Simulation summary

With r2SCAN+rVV10, we obtain for Ge2BiSbTe5 (R3m) a volume of 31 Å³ per atom.

With PET-OMAD-S (machine-learned potential), we obtain for GaAl7 (P4/mmm) a shear modulus (Hill average) of 29.80 GPa, a Young's modulus (Hill average) of 79.35 GPa, an elastic constant C11 of 121.0 GPa, an elastic constant C12 of 53.07 GPa, an elastic constant C13 of 61.94 GPa and an elastic constant C33 of 110.9 GPa.

With LDA, we obtain for Ge4S3Se5 (C2) ((001) in-plane biaxial strain of -1%) (remark: doubtful) a hole mass (harmonic mean over directions) of 0.397 m_e.

Calculations on a sheet of GeSb2Te4 with HSE06 (remark: doubtful) yield an electron affinity of 4.6 eV.

With PBE, we obtain for MgCuMn4O8 (F-43m) (remark: doubtful) a density of states within about 0.4 eV of the Fermi level of 0.493 states/eV per atom and a spin polarisation near the Fermi level of -81.47 %.

With PBEsol, we obtain for Lu2Sc3N5 (Immm) a formation energy of -2.1 eV per atom.

With LDA, we obtain for a two-dimensional crystal of ScSb3Se3Te3 a calculated smallest direct gap of 1.246 eV.

Calculations on orthorhombic iron diselenide (-1.5% axial strain in the [001] direction) with PBE (remark: doubtful) yield a longest distance from Fe to its first shell of neighbours of 2.374 Å and a mean transverse strain of 0.356 %.